DFT results

Calculations on C on Si's site near the interface of nitrided SiO2 on 4H-SiC(11-20) (6.8 Å into the 4H-SiC from interface 2, at a site bonded to 4 C) with r2SCAN meta-GGA (remark: one site in one model; shallow levels aren't counted) yield a stable charge state across the 4H-SiC band gap of 0.00 e.